Computed values

Q: What does r²SCAN give for an In atom (bonded to 5 O; to 4 O without the defect; 3.75 Å from the defect) at an O vacancy holding one H (charge -1; as H on metal; the missing O was bonded to 1 In, 1 Ga and 1 Zn; nearest metals Zn at 1.6 Å, Ga at 2.1 Å, In at 2.7 Å, In at 3.6 Å and In at 3.7 Å) in amorphous InGaZnO4 with a low mass density of 5.24 g cm⁻³ (remark: such values missed their lab check, which had only other elements; a learned potential made the glass; metals trap two of the electrons, and in HSE06 such forms are almost never as stable as charge +1; includes a lasting rearrangement of the glass)?
A: The ¹¹⁵In quadrupole coupling C_Q (eQV_zz/h) is -159 MHz and the EFG tensor asymmetry is 0.36.

Task: estimate the r²SCAN molecular dynamics result for one impact of a neutral 25 eV F atom on bare W(110) (incident along the normal, on a line that passes 0.87 Å from W at the top and 0.84 Å from W 2.1 Å below the top, slab at 0 K, depths below the host's highest atom, negative above it) (remark: one trajectory, not a mean).
Answer: slab kinetic energy at 0.5 fs 0.00 eV, slab kinetic energy at 4.3 fs 0.00 eV, slab kinetic energy at 8 fs 0.01 eV, slab kinetic energy at 11.8 fs 0.05 eV, slab kinetic energy at 13.8 fs 0.82 eV and slab kinetic energy at 17 fs 3.58 eV

Q: What does CCSD(T)//ωB97X-D3(BJ) give for the gas-phase DEA reaction ScCl2(SH) + e⁻ → ScCl(SH) + Cl⁻ (remark: not checked against measurements)?
A: The reaction threshold energy from thermochemistry at 0 K is 1.80 eV.

Task: estimate the RPBE//r²SCAN+rVV10 result for the ligand transfer O* + NbCl5 → O-NbCl4* + Cl*, which hands Cl to a top Zn atom (originally bonded to 3 O) on bare wurtzite ZnO(10-10) (1.34 nm² cell) (remark: not checked against measurements).
Answer: adsorption energy before reaction (negative if bound) -1.76 eV, ΔE_rxn (separated reactants → product) -2.26 eV and ΔE (separated reactants → product, best site) -2.23 eV

Task: estimate the a collision-limit estimate on CCSD(T)//PBE0-D3(BJ) with Lindemann falloff result for the gas-phase reaction WF5 → WF4 + F (remark: not checked against measurements).
Answer: upper bound on the rate constant as log10(k/s⁻¹), 300 °C, 100 Pa N2 -23.7

Q: What does RPBE ΔSCF on r²SCAN+rVV10 geometries give for a surface Cu atom (bonded to 9 Cu, and to Si of the adsorbate; level with the adsorbate-free surface's top heavy atom; Cu-Cu 2.47 to 2.57 Å, Cu-adsorbate Si 2.27 Å) beside reacted SiHCl3 (split into Cl2HSi (on Cu) and Cl (on Cu)) on clean Cu(111) (coverage 1.14 per nm²) (remark: its lab check passed, but had no case like this; other products may be lower)?
A: The Fermi-referenced Cu 2p3/2 XPS binding energy calibrated to a single measured peak is 933.11 eV and the copper 2p3/2 core-electron binding energy shift (ΔCEBE) from the same level in the substrate is 0.30 eV.

Task: estimate the r²SCAN+rVV10 result for a freestanding (101)-oriented ZrO2 thin film 6 cation layers thick, cut from the ferroelectric orthorhombic Pca2_1 phase (polar axis c, with 1 × (F⁻ added on the positive face and O replaced by F on the negative face) per 37 Å² cell) (remark: not checked against measurements).
Answer: mean bond length of F bound to 1 cation (at the polarization's negative face) 1.92 Å, mean Bader charge of F bound to 1 cation (at the polarization's negative face) -0.71 e, ⟨d_M–O⟩ for μ_3-O at the negative polar surface 2.13 Å and Bader charge averaged over O atoms bound to 3 cations on the face with negative polarization charge -1.32 e

Task: estimate the optB88-vdW//rev-vdW-DF2 result for chd adsorbed on Si-terminated Mo5Si3(110) (chd: 1,3-cyclohexadiene) (remark: the same calculation in rev-vdW-DF2 missed its lab check on binding energies).
Answer: G_ads (harmonic), 10 Pa, 200 °C -0.34 eV, G_ads (harmonic), 10 Pa, 300 °C -0.05 eV and G_ads (harmonic), 10 Pa, 400 °C 0.24 eV

Task: estimate the HSE result for Cd on Sn's site in α-SnO (space group P4/nmm) (remark: this method missed its lab check).
Answer: only stable charge state 0.00 e

Q: What does r²SCAN (VASP) give for manganese at a substitutional gallium site at the extrinsic stacking fault on the (111) plane in GaAs (space group F-43m) (charge -1)?
A: The QTAIM charge of Mn in the site adjacent to the fault plane is 0.9 e, the d_min(Mn–As) at the site closest to the fault plane is 2.491 Å, the Mn off-site displacement (site nearest the fault plane) is 0.01 Å, the net atomic charge of Mn from Bader analysis, far from the fault is 0.9 e, the smallest manganese–arsenic separation well away from the fault is 2.485 Å and the distance of the Mn atom from its ideal site in the bulk-like region far from the fault is 0.01 Å.

Q: What does RPBE//rev-vdW-DF2 give for the reaction Ru(PhEt)(chd)* → Ru(cyclo[CH2CHCHCHCHCH])(PhEt)* + H* on Ru(0001) precovered with 1.3 PhEt per nm² (1.59 nm² cell, PhEt: ethylbenzene, chd: 1,3-cyclohexadiene)?
A: The ΔE_a,app (covered − clean), with gas-phase reference states is 0.79 eV.

Task: estimate the RPBE//r²SCAN+rVV10 result for the reaction GeH2(g) + H* → GeH3* (insertion in a surface bond) at a surface Ge atom on H-covered Ge(111) (1.25 nm² cell) (remark: not checked against measurements; a barrierless path may exist).
Answer: forward reaction barrier from the adsorbed state 0.04 eV, transition-state energy relative to the separated reactants -0.28 eV and barrier for the reverse reaction 1.49 eV